DFT results

A pair made of a calcium-for-aluminum substitution and a fluorine-for-oxygen substitution in alpha-Al<sub>2</sub>O<sub>3</sub> (charge state 0) was studied in r2SCAN (remark: such values missed their lab check), where its O 1s binding energy shift relative to defect-free bulk in the initial-state approximation (single atom 3.0 Å from the defect centre) equals 0.20 eV, its initial-state O 1s core-level binding-energy shift relative to the perfect crystal (single atom 3.2 Å from the defect center, lower value of the 2 inequivalent sites at that distance) equals -0.62 eV, its initial-state O 1s core-level binding energy shift relative to the pristine crystal for an atom 3.2 Å from the defect center (higher value of 2 inequivalent site types at that distance) equals 0.16 eV, its O 1s binding energy shift relative to defect-free bulk in the initial-state approximation (single atom 3.3 Å from the defect centre) equals 0.16 eV and its O 1s binding energy shift relative to defect-free bulk in the initial-state approximation (single atom 3.4 Å from the defect centre) equals 0.13 eV. Ta on Hf's site next to a vacancy of Zr in HfZrO4 (space group Pc) (polar orthorhombic phase, Hf and Zr in alternate (001) planes, charge -1) was studied in r2SCAN (remark: such values missed their lab check), where its O 1s binding energy shift relative to defect-free bulk in the initial-state approximation (single atom 1.4 Å from the defect centre) equals -0.29 eV, its O 1s binding energy shift relative to defect-free bulk in the initial-state approximation (single atom 1.5 Å from the defect centre) equals -0.26 eV, its O 1s binding energy shift relative to defect-free bulk in the initial-state approximation (single atom 2.5 Å from the defect centre) equals 1.89 eV, its O 1s binding energy shift relative to defect-free bulk in the initial-state approximation (single atom 2.6 Å from the defect centre) equals 0.29 eV, its initial-state O 1s core-level binding-energy shift relative to the perfect crystal (single atom 2.8 Å from the defect center, lower value of the 2 inequivalent sites at that distance) equals -0.92 eV and its initial-state O 1s core-level binding energy shift relative to the pristine crystal for an atom 2.8 Å from the defect center (higher value of 2 inequivalent site types at that distance) equals 1.10 eV. A pair made of a magnesium-for-hafnium substitution and the lithium interstitial in monoclinic HfO<sub>2</sub> (space group P2<sub>1</sub>/c) (charge state -1) was studied in r2SCAN (remark: such values missed their lab check), where its O 1s binding energy shift relative to defect-free bulk in the initial-state approximation (single atom 1.7 Å from the defect centre) equals -0.58 eV, its O 1s binding energy shift relative to defect-free bulk in the initial-state approximation (single atom 1.8 Å from the defect centre) equals -0.65 eV, its O 1s binding energy shift relative to defect-free bulk in the initial-state approximation (single atom 1.9 Å from the defect centre) equals -0.52 eV, its O 1s binding energy shift relative to defect-free bulk in the initial-state approximation (single atom 2.5 Å from the defect centre) equals -0.76 eV, its initial-state O 1s core-level binding-energy shift relative to the perfect crystal (single atom 2.8 Å from the defect center, lower value of the 2 inequivalent sites at that distance) equals -0.64 eV and its initial-state O 1s core-level binding energy shift relative to the pristine crystal for an atom 2.8 Å from the defect center (higher value of 2 inequivalent site types at that distance) equals -0.45 eV. A pair made of an aluminum-for-magnesium substitution and a fluorine-for-oxygen substitution in MgO (space group Fm-3m) (charge state 0) was studied in r2SCAN (remark: such values missed their lab check), where its initial-state O 1s core-level binding-energy shift relative to the perfect crystal, averaged over 2 atoms 2.5 Å from the defect center equals 0.01 eV, its initial-state O 1s core-level binding-energy shift relative to the perfect crystal, averaged over 2 atoms 2.7 Å from the defect center equals -0.06 eV, its O 1s binding energy shift relative to defect-free bulk in the initial-state approximation (single atom 3.3 Å from the defect centre) equals 0.62 eV, its oxygen 1s initial-state chemical shift in binding energy, referenced to the perfect lattice and averaged over the 2 atoms in the lower-valued of 2 distinct sets lying 3.6 Å from the centre of the defect equals -0.21 eV and its initial-state O 1s core-level binding energy shift relative to the pristine crystal, averaged over 2 atoms at 3.6 Å from the defect center (higher value of 2 inequivalent site types at that distance) equals -0.03 eV. A pair made of a fluorine-for-oxygen substitution and the oxygen vacancy in zircon-type O<sub>4</sub>SiZr (charge state +1) was studied in r2SCAN (remark: such values missed their lab check), where its O 1s binding energy shift relative to defect-free bulk in the initial-state approximation (single atom 3.6 Å from the defect centre) equals 0.51 eV, its O 1s binding energy shift relative to defect-free bulk in the initial-state approximation (single atom 3.7 Å from the defect centre) equals 0.30 eV, its O 1s binding energy shift relative to defect-free bulk in the initial-state approximation (single atom 3.8 Å from the defect centre) equals 0.37 eV, its O 1s binding energy shift relative to defect-free bulk in the initial-state approximation (single atom 4.5 Å from the defect centre) equals 0.37 eV and its O 1s binding energy shift relative to defect-free bulk in the initial-state approximation (single atom 5.0 Å from the defect centre) equals 0.48 eV. A pair made of a silicon-for-indium substitution and a titanium-for-indium substitution in bixbyite In<sub>2</sub>O<sub>3</sub> (space group Ia-3) (q = +2, 6-fold coordinated In site, host In–O bond lengths 2.13–2.23 Å) was studied in r2SCAN (remark: such values missed their lab check), where its O 1s binding energy shift relative to defect-free bulk in the initial-state approximation (single atom 1.1 Å from the defect centre) equals 0.94 eV, its O 1s binding energy shift relative to defect-free bulk in the initial-state approximation (single atom 1.6 Å from the defect centre) equals 0.59 eV, its O 1s binding energy shift relative to defect-free bulk in the initial-state approximation (single atom 2.3 Å from the defect centre) equals 0.84 eV, its O 1s binding energy shift relative to defect-free bulk in the initial-state approximation (single atom 2.5 Å from the defect centre) equals 0.82 eV, its O 1s binding energy shift relative to defect-free bulk in the initial-state approximation (single atom 2.7 Å from the defect centre) equals 0.87 eV and its O 1s binding energy shift relative to defect-free bulk in the initial-state approximation (single atom 2.8 Å from the defect centre) equals 0.77 eV. Within r2SCAN, Ge on Y's site next to interstitial H in cubic Y2O3 (space group Ia-3) (charge 0, on the Y site with 6 O at 2.28 Å) (remark: such values missed their lab check) is found to have an O 1s binding energy shift relative to defect-free bulk in the initial-state approximation (single atom 3.6 Å from the defect centre) of 0.05 eV and an initial-state O 1s core-level binding-energy shift relative to the perfect crystal, averaged over 2 atoms 4.0 Å from the defect center of -0.11 eV.